PbSiO4 in No. 82 / TASK / theoretical band gap: 3.16 eV
CdAgCuSiS2Te2 in No. 5 / evGW0@r2SCAN / theoretical band gap: 1.03 eV
HInO2 in R3m / vdW-DF-C09 / theoretical band gap: 2.14 eV [lab value: HInO2 (phase not stated): band gap = 3.7 eV]
In2CuAgSeS3 in No. 1 / HSE06 / theoretical band gap: 1.21 eV